Simulation summary

crystal & symmetry & system & functional & result \\
\hline
(100) CdPb₂S₃ surface & Immm & 8.0 Å film & HSE06@PBE & EA 3.07 eV \\
AlZr₂N MAX phase & - & - & r²SCAN & volume per atom 16.4 Å³/atom \\